{"compound": "tetragonal AlInSe4Zn", "space_group": "I-4", "method": "HSE", "volume per atom [A^3/atom]": 26.3}
{"compound": "niobium gallium carbide MAX phase", "space_group": "P63/mmc", "method": "MS0", "remark": "doubtful: it includes the strain energy of another functional's geometry", "formation energy from the elements [eV atom⁻¹]": -0.55}
{"compound": "tetragonal Al4AsP3", "space_group": "P-4m2", "system": "-0.8% uniaxial strain along [100]", "method": "GFN1-xTB (tight binding)", "elastic strain energy [meV atom⁻¹]": 0.414, "uniaxial stress (+ tensile, − compressive) [GPa]": -0.785}
{"compound": "In7N3Sb4", "space_group": "R3", "method": "PET-OMat-S (machine-learned potential)", "volume per atom [A^3/atom]": 25.4}
{"compound": "monoclinic ScSn2Y", "space_group": "Pm", "method": "r²SCAN", "volume per atom [A^3/atom]": 25.8}
{"compound": "trigonal PtS2Se2Sn", "space_group": "P-3m1", "system": "+2% biaxial strain in the (0001) plane", "method": "r²SCAN+D3(BJ)", "elastic strain energy [meV atom⁻¹]": 8.638, "average in-plane normal stress (+ tensile, − compressive) [GPa]": 3.020}
{"compound": "orthorhombic MgPt2Sc2", "space_group": "Immm", "method": "GGA-PBEsol", "volume per atom [A^3/atom]": 18.5}
{"compound": "trigonal S4Se2Sn3", "space_group": "P3m1", "method": "MACE-MPA-0+D3(BJ) (machine-learned potential)", "B_0 [GPa]": 35}
{"compound": "tetragonal BaFS2Sc", "space_group": "P4/mmm", "method": "GGA-PBEsol", "directionally averaged hole effective mass (harmonic mean) [mₑ]": 0.493, "isotropic shear modulus μ (Hill approximation) [GPa]": 47.54, "E_Hill [GPa]": 118.2, "elastic constant C11 [GPa]": 151.9, "elastic constant C12 [GPa]": 39.48}
{"compound": "orthorhombic Ga2InN3", "space_group": "Imm2", "system": "+2% biaxial strain in the (100) plane, other dimensions held", "method": "HSE", "calculated direct band gap [eV]": 1.592}
{"compound": "normal spinel copper(II) gallate", "method": "r²SCAN+D3(BJ)", "density of electronic states g(E) within roughly 0.4 eV on either side of the Fermi level [states/eV per atom]": 0.421, "spin polarization near E_F [%]": -97.37, "max. atomic spin moment m_s [μB]": 0.661}
{"compound": "tetragonal ClLaO4Sb2", "space_group": "P4/mmm", "method": "GGA-PBEsol", "directionally averaged hole effective mass (harmonic mean) [mₑ]": 0.744, "isotropic shear modulus μ (Hill approximation) [GPa]": 33.54, "E_Hill [GPa]": 88.14, "elastic constant C11 [GPa]": 175.3, "elastic constant C12 [GPa]": 82.45}